Calculated properties

formula, space group, theory, result, lab value
Cu2MgHfSe4, P-3m1, DFT (r2SCAN), density 6.45 g/cm³; cohesive energy 4.17 eV/atom; states at Fermi level 0.322 per eV per atom, -
Rb3PdC2F, Amm2, r2SCAN+rVV10, density 3.72 g/cm³; cohesive energy 4.11 eV/atom, -
Li2MnFeO4, I-4m2, r2SCAN+U, density 4.39 g/cm³; energy above competing phases 30 meV/atom, -
ScB, P63/mmc, r2SCAN+rVV10, density 3.37 g/cm³; energy above competing phases 31 meV/atom; cohesive energy 5.92 eV/atom; states at Fermi level 0.57 per eV per atom, -
AgPbCl3, R3c, r2SCAN+rVV10, density 5.17 g/cm³; energy above competing phases 51 meV/atom; cohesive energy 3.14 eV/atom, -
NO3Cl, P21, vdW-DF3-opt2, density 1.99 g/cm³, -
KPtAs, P213, DFT (r2SCAN), density 6.86 g/cm³; energy above competing phases -71 meV/atom; cohesive energy 3.79 eV/atom; states at Fermi level 0.19 per eV per atom, -
Sn3F8, C2/m, DFT (r2SCAN), density 4.74 g/cm³; energy above competing phases 21 meV/atom; cohesive energy 4.08 eV/atom, -
Nb6Cu4Ga3, C2/m, DFT (r2SCAN), density 8.70 g/cm³; energy above competing phases 14 meV/atom; cohesive energy 5.07 eV/atom; states at Fermi level 0.55 per eV per atom, -
PdTiS2, P3m1, r2SCAN+rVV10, density 5.21 g/cm³; energy above competing phases 157 meV/atom; cohesive energy 4.90 eV/atom, -
Tl3In2Cl7, P1, optB86b-vdW, density 4.99 g/cm³, -
BaGeH, Cmcm, r2SCAN+rVV10, density 4.89 g/cm³; energy above competing phases 56 meV/atom; cohesive energy 3.47 eV/atom; states at Fermi level 0.27 per eV per atom, -
SrOs4As12 skutterudite, -, DFT (r2SCAN), density 9.18 g/cm³; energy above competing phases 14 meV/atom; cohesive energy 4.40 eV/atom; states at Fermi level 0.77 per eV per atom, -
TaPt5Si, P4/mmm, DFT (r2SCAN), density 18.09 g/cm³; energy above competing phases 29 meV/atom; cohesive energy 6.60 eV/atom; states at Fermi level 0.61 per eV per atom, -
AgSbTe2, R-3m, r2SCAN+rVV10, density 7.24 g/cm³; cohesive energy 2.84 eV/atom; states at Fermi level 0.246 per eV per atom, AgSbTe2 (Fm-3m): density = 7.12 g/cm³ (composition may be Ag19Sb29Te52)
AuHgPb, F-43m, DFT (r2SCAN), density 12.84 g/cm³; energy above competing phases 17 meV/atom; cohesive energy 2.29 eV/atom; states at Fermi level 0.36 per eV per atom, -
Ba4BiS5, I4/m, r2SCAN+rVV10, density 4.93 g/cm³; energy above competing phases 111 meV/atom; cohesive energy 4.62 eV/atom; states at Fermi level 0.20 per eV per atom, -
Ti2ReB2, P4/mbm, DFT (r2SCAN), density 9.07 g/cm³; energy above competing phases -45 meV/atom; cohesive energy 6.76 eV/atom; states at Fermi level 0.21 per eV per atom, -
CaCuSi, P63/mmc, DFT (LDA), density 3.85 g/cm³; states at Fermi level 0.87 per eV per atom, -
Lu2PdO4, Cmce, DFT (r2SCAN), density 9.83 g/cm³; energy above competing phases 35 meV/atom; cohesive energy 6.34 eV/atom, -
La2GeI2, P-3m1, DFT-PBE, density 4.85 g/cm³; energy above competing phases -21 meV/atom; cohesive energy 4.27 eV/atom, -
LiCuAl2, P4/mmm, DFT (r2SCAN), density 3.77 g/cm³; energy above competing phases 101 meV/atom; cohesive energy 3.31 eV/atom; states at Fermi level 0.24 per eV per atom, -
Ba2ZnAlGe2, P-6m2, DFT-PBE, density 4.98 g/cm³; energy above competing phases 3 meV/atom; cohesive energy 3.12 eV/atom; states at Fermi level 0.49 per eV per atom, -
LaO(IO3), Cc, r2SCAN+D4, density 5.92 g/cm³, -